Simulation summary

* MgTe [P63/mmc], at 4 GPa: vdW-DF2 median photon energy of the optical transitions 4.745 eV
* Ba$_{2}$SnO$_{2}$Te$_{2}$ [P2$_{1}$/m]: r2SCAN median photon energy of the optical transitions 5.472 eV
* Mg$_{2}$In$_{2}$O$_{5}$ [P6$_{3}$/mmc]: TASK median photon energy of the optical transitions 10.67 eV
* beta-AgBiSe$_{2}$, P = 6 GPa: r2SCAN+rVV10 median photon energy of the optical transitions 2.587 eV